Calculated properties

Task: estimate the r2SCAN+D3(BJ) result for AlGaAsP (space group P3m1, trigonal).
Answer: calculated band-gap energy 1.56 eV

Q: What does PBE give for the (100) double perovskite strontium nickel molybdate surface (space group I4/m, tetragonal) (8.4-Å-thick slab) (remark: not the ground state)?
A: The highest spin magnetic moment among all atomic sites is 1.118 μB.

Task: estimate the PBEsol result for the (110) surface of TaV4 (space group C2/m) (12.2 Å film).
Answer: density of states N(E) averaged over approximately EF ± 0.2 eV 1.495 states/eV per atom

Task: estimate the PBEsol result for Mn_{Cr} in chromium(III) fluoride (CrF3) (space group R-3c, rhombohedral) (substituted fraction x = 1/8).
Answer: net spin magnetisation per cell 25 μB and highest spin magnetic moment among all atomic sites 3.890 μB